With DFT-r2SCAN, we obtain for Nb6GaC4 (Cmcm) a shear elastic modulus of 138 GPa and an elastic modulus of 346 GPa.

Calculations on Hf2ZrGaN (Cmcm, #63) with DFT-r2SCAN yield a shear elastic modulus of 104 GPa and an elastic modulus of 257 GPa.

With r²SCAN+U, we obtain for PbCo7B16O32 (C2) a shear elastic modulus of 72 GPa and an elastic modulus of 187 GPa.

Calculations on ThPd5Al2 (I4/mmm, #139) with DFT-r2SCAN yield a shear elastic modulus of 54 GPa and an elastic modulus of 146 GPa.

Calculations on CuIn5S8 (P-42m) with DFT-r2SCAN yield a shear elastic modulus of 19 GPa and an elastic modulus of 48 GPa.

Calculations on potassium tetrafluorochlorate (I4/mcm, #140) with r²SCAN+rVV10 yield a shear elastic modulus of 8 GPa and an elastic modulus of 23 GPa.

Calculations on TbInGe2O7 (C2/c, #15) with DFT-r2SCAN yield a shear elastic modulus of 51 GPa and an elastic modulus of 135 GPa.

With DFT-r2SCAN, we obtain for LaPd4Sb2 (P42/mnm, #136) a shear elastic modulus of 38 GPa and an elastic modulus of 103 GPa.

With DFT-r2SCAN, we obtain for NbPt8 (I4/mmm, #139) a shear elastic modulus of 88 GPa and an elastic modulus of 239 GPa.

Calculations on BaBi3 (C2/m) with DFT-r2SCAN yield a shear elastic modulus of 15 GPa and an elastic modulus of 39 GPa.

Calculations on Ga2Al3O8 (C2/m, #12) with DFT-r2SCAN yield a shear elastic modulus of 86 GPa and an elastic modulus of 225 GPa.

Calculations on CaIr2Si (I41/amd, #141) with DFT-r2SCAN yield a shear elastic modulus of 64 GPa and an elastic modulus of 169 GPa.

With DFT-r2SCAN, we obtain for Eu5Al9 (R-3m, #166) a shear elastic modulus of 41 GPa and an elastic modulus of 98 GPa.

With r²SCAN+rVV10, we obtain for Sb4As2Se3 (P-3m1, #164) a shear elastic modulus of 21 GPa and an elastic modulus of 53 GPa.

With DFT-PBEsol, we obtain for Sr3Pt2Zn (Pnma, #62) a shear elastic modulus of 19 GPa and an elastic modulus of 50 GPa.

With DFT-r2SCAN, we obtain for MgSnAsP (I212121, #24) a shear elastic modulus of 27 GPa and an elastic modulus of 71 GPa.